{"compound": "Ga₄Al₂P₃Sb₃", "space_group": "Pm", "system": "neutral vacancy on the P sublattice (site 1 of 3), 24-atom cell", "method": "r2SCAN", "mean outward NN displacement Δr around the defect [Å]": -0.155, "maximum host-atom displacement [Å]": 0.551}